Within rev-vdW-DF2, Ir(211) with adsorbed IrO<sub>3</sub> is found to have a shortest bond from adsorbate Ir to surface Ir of 2.76 Å, a shortest bond from adsorbate O to surface Ir of 1.89 Å and a longest Ir-O bond length within the adsorbate of 1.95 Å.